[r2SCAN+rVV10] LuPtSn (space group No. 189): bulk modulus K = 131 GPa
[PBE] LuNi2Al3 (space group No. 191): bulk modulus K = 117 GPa
[r2SCAN] HfRe2 (space group No. 227): bulk modulus K = 273 GPa
[r2SCAN] ScCuAl (space group No. 63): bulk modulus K = 106 GPa
[PBE] PrIrPtB (space group P3212): bulk modulus K = 155 GPa
[r2SCAN] NaRuSb (space group P4/nmm): bulk modulus K = 49 GPa
[r2SCAN] CaPb2TeO6 (space group No. 14): bulk modulus K = 96 GPa
[r2SCAN] CoPd2Be3 (space group No. 123): bulk modulus K = 197 GPa